Computed values

Task: estimate the LAK result for WFeP₂ (space group P-6m2, no. 187) (remark: doubtful: it includes the strain energy of another functional's geometry).
Answer: energy relative to the P63/mmc ordering 67.97 meV atom⁻¹

Q: What does AM05 give for LiTaO2 (space group P-6m2) (remark: doubtful: it includes the strain energy of another functional's geometry)?
A: The energy relative to the P63/mmc ordering is 624.1 meV atom⁻¹.

Task: estimate the HISS+SOC result for Lu2AsTe (space group P-3m1) (remark: doubtful: it includes the strain energy of another functional's geometry).
Answer: energy relative to the P63/mmc ordering 107.9 meV atom⁻¹

Task: estimate the SCAN+rVV10 result for TaYN₂ (space group P3m1, no. 156) (P3m1 order with 38% unlike pairs) (remark: doubtful: it includes the strain energy of another functional's geometry).
Answer: energy relative to the P63/mmc ordering 119.9 meV atom⁻¹

Task: estimate the HSE06 result for MoVP₂ (space group P-3m1, no. 164) (remark: doubtful: it includes the strain energy of another functional's geometry).
Answer: energy relative to the P63/mmc ordering 37.04 meV atom⁻¹

Task: estimate the SOGGA result for ordered YAs₀.₅Sb₀.₅ (space group P-3m1, no. 164) (remark: doubtful: it includes the strain energy of another functional's geometry).
Answer: energy relative to the P63/mmc ordering 36.84 meV atom⁻¹